Calculated properties

Task: estimate the transition-state theory on r2SCAN+rVV10 result for Mo(CO)6 adsorbed on a full inhibitor layer of iodoethane (bound by EtI → C2H5* + I*; 1.7 per nm²) on bare TiN(100) (1.78 nm² cell) (remark: not checked against measurements; its electronic state is in doubt; with estimated vibrations).
Answer: Arrhenius activation energy of molecular desorption (250 °C) 1.40 eV, log10 of the prefactor of molecular desorption in s⁻¹ (250 °C) 18.9, log10 of the rate constant of molecular desorption in s⁻¹ (150 °C) 2.2, log10 of the rate constant of molecular desorption in s⁻¹ (250 °C) 5.4 and log10 of the rate constant of molecular desorption in s⁻¹ (350 °C) 7.6